{"compound": "lead tin sulfide PbSn₃S₄", "space_group": "Cmc2₁, orthorhombic", "method": "r²SCAN+rVV10", "mean atomic volume [Å^3/atom]": 25}
{"compound": "lithium indium bromide LiInBr₂", "space_group": "I-42d, tetragonal", "method": "HSE06 hybrid DFT", "computed E_gap [eV]": 3.2}
{"compound": "LaCu3Al2", "space_group": "Cmmm", "method": "r2SCAN meta-GGA", "formation enthalpy [eV atom⁻¹]": -0.4}
{"compound": "Lu₄GeC₂Sb", "space_group": "P-6m2, hexagonal", "method": "r²SCAN+rVV10", "ρ [g/cc]": 9.87, "formation energy with respect to competing phases [meV per atom]": 60, "E_coh [eV atom⁻¹]": 5.86, "total DOS at the Fermi energy [per eV per atom]": 0.21}
{"compound": "MgCd₂TeO₆", "space_group": "R3, rhombohedral", "method": "r2SCAN meta-GGA", "electron effective mass [m_e]": 0.28}
{"compound": "BaIr intermetallic", "space_group": "P6₃/mmc, hexagonal", "method": "r²SCAN+rVV10, from the Fermi surface", "direction-averaged plasma frequency [eV]": 5.00}
{"compound": "Mg₄Ag₃Bi intermetallic", "space_group": "P4/mmm, tetragonal", "method": "phonons alone in PBEsol, at 300 K", "300 K mean free path of conduction electrons [nm]": 12.7}
{"compound": "radium palladium phosphide RaPd₂P₂", "space_group": "P4/mmm, tetragonal", "method": "isotropic Eliashberg theory in PBEsol", "T_c (isotropic Migdal–Eliashberg) [K]": 0.0}
{"compound": "zircon-type LaVO₄", "method": "r2SCAN meta-GGA", "static relative permittivity": 12}
{"compound": "lead bromide PbBr₂", "space_group": "P321, trigonal", "method": "r2SCAN meta-GGA", "total magnetic moment per atom [μ_B/atom]": 0.0}
{"compound": "LiBF4", "space_group": "I41/amd", "system": "compare: structure", "method": "DFT (PBE)", "band-gap energy calculated with the Perdew–Burke–Ernzerhof functional [eV]": 8.60}
{"compound": "CaPdHg₂In₂ intermetallic", "space_group": "Pmma, orthorhombic", "method": "a learned potential, quasi-harmonic to first order, on a structure that the potential relaxed and DFT didn't", "direction-averaged linear CTE at room temperature (MLIP) [10⁻⁶/K]": 20.6, "Grüneisen γ (300 K, ML potential)": 2.21, "(∂P/∂T)_V at room temperature from a machine-learned interatomic potential [MPa/K]": 4.00, "linear thermal expansion coefficient along the a axis at room temperature from a machine-learning potential [10⁻⁶/K]": 18.0, "α_b (300 K, MLIP) [10⁻⁶/K]": 17.7, "linear thermal expansion coefficient α_c at room temperature calculated with a machine learning interatomic potential [10⁻⁶/K]": 26.0}
{"compound": "K3NaB3N3", "space_group": "P3", "system": "compare: mixture", "method": "DFT (PBEsol)", "PBEsol band gap [eV]": 0.00}
{"compound": "molybdenum phosphide Mo₃P", "space_group": "I-42m, tetragonal", "method": "r2SCAN meta-GGA", "spin polarization of the current (negative for minority spin) [%]": 0.0, "smallest principal plasma frequency [eV]": 2.45, "maximum plasma frequency over all directions [eV]": 2.94, "ρ × λ [10⁻¹⁶ Ω m²]": 17.8, "ρλ figure of merit along the optimum axis [10⁻¹⁶ Ω m²]": 14.1, "ρλ along the worst axis [10⁻¹⁶ Ω m²]": 20.4}
{"compound": "copper cadmium oxide Cu₂CdO₂", "space_group": "C222, orthorhombic", "method": "HSE06 hybrid DFT", "computed minimum direct band gap [eV]": 1.38, "ρ [g/cc]": 6.14, "formation energy with respect to competing phases [meV per atom]": 84}
{"compound": "silver mercury fluoride Ag₂HgF₄", "space_group": "P4₃2₁2, tetragonal", "method": "an independent-particle absorption spectrum (r²SCAN+rVV10, shifted to HSE06's gap)", "IPA optical dielectric constant": 3.71, "long-wavelength birefringence in the independent-particle approximation": 0.042, "independent-particle refractive index in the long-wavelength limit": 1.93, "spread of the absorption onset energy E_onset between polarisations [eV]": 0.10, "computed offset of the absorption edge above E_g [eV]": 0.55}
{"compound": "silver telluride Ag₂Te", "space_group": "Cmcm, orthorhombic", "observed": "Ag2Te (P21/c): band gap 0.03 eV (p-type sample, from transport analysis assuming acoustic phonon scattering (r = 0))", "method": "HSE06 hybrid DFT", "computed E_gap [eV]": 1.2}
{"compound": "hafnium nitride Hf₃N", "space_group": "R-3c, rhombohedral", "method": "r2SCAN meta-GGA", "formation enthalpy [eV atom⁻¹]": -1.0}
{"compound": "LiAl(SO₄)₂", "space_group": "P-4, tetragonal", "method": "r2SCAN meta-GGA", "ρ [g/cc]": 2.14, "E_coh [eV atom⁻¹]": 4.78}
{"compound": "strontium aluminum tin hydride SrAlSnH", "space_group": "P3m1, trigonal", "method": "perturbation theory for phonon-assisted absorption (PBEsol, moved to HSE06's band edges)", "phonon-assisted α for ħω just above E_g [per cm]": 215.5, "indirect (phonon-assisted) absorption coefficient 0.2 eV above the bandgap at 10 K [per cm]": 82.4}
{"compound": "titanium molybdenum nitride TiMoN", "space_group": "P4/nmm, tetragonal", "method": "r2SCAN meta-GGA", "mean atomic volume [Å^3/atom]": 12}
{"compound": "manganese silver antimonide MnAgSb", "space_group": "P4/nmm, tetragonal", "method": "r2SCAN meta-GGA", "formation enthalpy [eV atom⁻¹]": -0.1}
{"compound": "scheelite CaWO₄", "observed": "bulk modulus 80.54 GPa (tetragonal, 293 K, Hill average of measured adiabatic single-crystal elastic constants)", "method": "PBEsol, Reuss's bound at 300 K", "Reuss-averaged bulk modulus at room temperature (PBEsol) [GPa]": 76}
{"compound": "Sr4SbAsO", "space_group": "I4mm", "method": "HSE06 hybrid DFT", "computed E_gap [eV]": 1.7}